Computed values

[HSE06] Sr2CoTiO6 [Fm-3m]: highest Co on-site moment magnitude within atom-centered spheres = 0.97 μ_B
[r2SCAN+rVV10] Ca2PbCdCl8 [P2/m]: mean Bader basin volume V_Bader of Ca = 13.3 Å^3, mean Bader basin volume V_Bader of Pb = 24.1 Å^3, mean Bader basin volume V_Bader of Cd = 15.9 Å^3, mean Bader basin volume V_Bader of Cl = 32.7 Å^3